Computed values

cubic CdPd [Pm-3m]
functional: HSE06
density of states within about 0.2 eV of the Fermi level: 0.347 states/eV per atom

tetragonal UNI [P4/nmm]
functional: vdW-DF2
magnetic moment: 0.7 μB per atom

Cu2Cr3VS8 [R-3m]
functional: SevenNet-0 (machine-learned potential)
lowest optical phonon at the zone centre (negative if imaginary): -50.42 cm⁻¹

cubic Ni2Nb [Fd-3m], biaxially strained by +0.8% in the (001) plane
functional: r2SCAN
calculated band gap: 0.0 eV